compound  symmetry  functional  result
Ga2Al2P3N  R3m  r2SCAN  lowest zone-centre optic mode frequency (negative when imaginary) 70.01 1/cm
Mg₂NaCsAsP  Imm2  r2SCAN  formation energy per atom -0.8 eV atom⁻¹